With rev-vdW-DF2, we obtain for adsorbed Rh(C₂H₄)₂(acac) on rhodium (111) carrying 6.4 CH₃/nm² (1.57 nm² cell, acac: acetylacetonate) (remark: this method missed its lab check on clean surfaces; it may split as it lands; it binds differently on the clean surface) an adsorption energy relative to that on the clean surface (positive = destabilized) of 1.56 eV.
Calculations on SiH₃SiH₂* on Ni/Si-terminated NiSi(111) bearing 1.3 pre-adsorbed N,N′-diisopropylacetamidinate (iPr-amd) ligands per nm² (1.54 nm² cell, iPr-amd: N,N'-diisopropylacetamidinate) with rev-vdW-DF2 (remark: this method missed its lab check on clean surfaces; the clean surface's cell may differ in width) yield an adsorption energy relative to that on the clean surface (positive = destabilized) of -0.07 eV.
With rev-vdW-DF2, we obtain for CH₃ adsorbed at Co/Si-terminated CoSi(100) with 0.6 nm⁻² of pre-adsorbed iPr-dad (1.56 nm² cell, iPr-dad: 1,4-diisopropyl-1,4-diazabutadiene) (remark: this method missed its lab check on clean surfaces; the clean surface's cell may differ in width) an adsorption energy relative to that on the clean surface (positive = destabilized) of -0.02 eV.
With r2SCAN+rVV10//rev-vdW-DF2, we obtain for SiHI₂ adsorbed on an IrSi(011) slab (axes b < a < c), Si-terminated and precovered with 8.9 Cl per nm² (supercell area of 1.57 nm²) (remark: the same calculation in rev-vdW-DF2 missed its lab check on clean surfaces; an adsorbed state may be short-lived) an adsorption energy relative to that on the clean surface (positive = destabilized) of 1.27 eV.
Calculations on Ir(C2H4)2(acac) adsorbed on Ir(111) precovered with 6.2 CH3 per nm² (1.61 nm² cell, acac: acetylacetonate) with r2SCAN+rVV10//rev-vdW-DF2 (remark: the same calculation in rev-vdW-DF2 missed its lab check on clean surfaces; it may split as it lands; it binds differently on the clean surface) yield an adsorption energy relative to that on the clean surface (positive = destabilized) of 2.20 eV.
With rev-vdW-DF2, we obtain for SiH3SiH2SiH2 adsorbed on Si-terminated NbSi2(10-12) precovered with 13.7 Si per nm² (1.53 nm² cell) (remark: this method missed its lab check on clean surfaces; an adsorbed state may be short-lived; the layer has a lower arrangement that the search missed) an adsorption energy relative to that on the clean surface (positive = destabilized) of 0.80 eV.
With RPBE//rev-vdW-DF2, we obtain for SiH₃Cl adsorbate on CoSi₂(111) (Si termination) precovered with acetylacetonate at 3.4 nm⁻² (1.49 nm² cell, acac: acetylacetonate) (remark: the same calculation in rev-vdW-DF2 missed its lab check on clean surfaces; the layer has a lower arrangement that the search missed; the clean surface's cell may differ in width) an adsorption energy relative to that on the clean surface (positive = destabilized) of -0.02 eV.
With RPBE//rev-vdW-DF2, we obtain for Ru(dmbd)(CO)3 adsorbed on Ru(10-15) precovered with 1.2 dmbd per nm² (1.69 nm² cell, dmbd: 2,3-dimethylbutadiene) (remark: the same calculation in rev-vdW-DF2 missed its lab check on clean surfaces; an adsorbed state may be short-lived; it may split as it lands) an adsorption energy relative to that on the clean surface (positive = destabilized) of 0.99 eV.
Calculations on COOH on the (110) surface of molybdenum precovered with 1.7 C₆H₆ species per nm² (supercell area of 1.75 nm²) with RPBE//rev-vdW-DF2 (remark: the same calculation in rev-vdW-DF2 missed its lab check on clean surfaces; the clean surface's cell may differ in width) yield an adsorption energy relative to that on the clean surface (positive = destabilized) of 0.04 eV.
With rev-vdW-DF2, we obtain for Al(CH₃)₃ adsorbed on Al-terminated RuAl(100) precovered with 2.5 ethylcyclopentadienyl (EtCp) per nm² (supercell area of 1.61 nm²) (remark: this method missed its lab check on clean surfaces; the clean surface's cell may differ in width; it binds differently on the clean surface) an adsorption energy relative to that on the clean surface (positive = destabilized) of 0.80 eV.
Calculations on SiI₃ adsorbed on Ni-terminated δ-Ni₂Si(100) (axes b < a < c) precovered with 13.4 Si per nm² (supercell area of 1.05 nm²) with r2SCAN+rVV10//rev-vdW-DF2 (remark: the same calculation in rev-vdW-DF2 missed its lab check on clean surfaces; the surface itself rearranges; an adsorbed state may be short-lived) yield an adsorption energy relative to that on the clean surface (positive = destabilized) of 1.27 eV.
Calculations on Al(CH₃)₂ adsorbed at Al/Ni-terminated NiAl(110) with 1.2 nm⁻² of pre-adsorbed iPr-dad (1.64 nm² cell, iPr-dad: 1,4-diisopropyl-1,4-diazabutadiene) with r2SCAN+rVV10//rev-vdW-DF2 (remark: the same calculation in rev-vdW-DF2 missed its lab check on clean surfaces; the clean surface's cell may differ in width) yield an adsorption energy relative to that on the clean surface (positive = destabilized) of -0.14 eV.